We ran DFT-r2SCAN on Ag<sub>2</sub>CuS<sub>4</sub>Sn in I-4 and found that its formation energy per atom is -0.3 eV/atom. When AgAu<sub>3</sub> in P6<sub>3</sub>/mmc is calculated with DFT-PBEsol, the formation energy per atom is 0.0 eV/atom. We ran DFT-PBEsol on Cu<sub>2</sub>HgSe<sub>2</sub>SiTe<sub>2</sub> in Aem2 and found that its formation energy per atom is -0.1 eV/atom. When GeLa<sub>3</sub>Pt<sub>3</sub> in P-1 is calculated with r2SCAN+SOC (remark: doubtful: it includes the strain energy of another functional's geometry), the formation energy per atom is -1.1 eV/atom.